Formula & Symmetry & System & Theory & Remark & Total spin moment per cell [μB] & Largest local magnetic moment (spin contribution) [μB] \\
\hline
P & - & Si substituting for P in a sheet, 1 in 32 & r2SCAN & - & 1 & 0.218 \\
HfZrSi2O8 & I-4m2 & Fe substituting for Si (site 2 of 2), 1 in 6 & PBE & doubtful & 4 & 3.029 \\
chalcopyrite MgSiN$_{2}$ & - & neutral Mg$_{\mathrm{Si}}$ defect, 32-atom cell & PBE & doubtful: a missing or small moment may come from starting with too little spin, or none & 0.000 & 0.000 \\
rubidium manganese fluoride (Rb$_{2}$MnF$_{4}$) & Fmmm & Au$_{\mathrm{Mn}}$ defect, 1 in 4 & WC & - & 4 & 4.380 \\